Computed values

r²SCAN+rVV10 run on otherwise H-covered Si(111), reaction SiHCl3(g) → SiCl3* + H* (dissociative adsorption) at two neighbouring top atoms (bare Si and bare Si), 1.15 nm² cell finished: d(Si-Si) of the new bond, product = 2.34 Å, bond distance of the new H-Si bond in the product state = 1.49 Å